DFT results

We ran r2SCAN meta-GGA on an O atom (bonded to 2 In and 1 Zn; 3.83 Å from the defect) at interstitial H (charge -1; as a hydroxyl; nearest metals Zn at 2.6 Å, Zn at 2.7 Å, In at 2.7 Å, Ga at 3.1 Å and Ga at 3.3 Å) in amorphous InGaZnO4 (remark: such values missed their lab check; a learned potential made the glass; metals trap two of the electrons, and in HSE06 such forms are almost never as stable as charge +1; includes a lasting rearrangement of the glass) and found that its NQCC C_Q for ¹⁷O is 5.70 MHz and its ηQ is 0.22.